With r2SCAN meta-GGA, we obtain for HgPd3Zr2 (space group #99) an E_f of -0.68 eV atom⁻¹.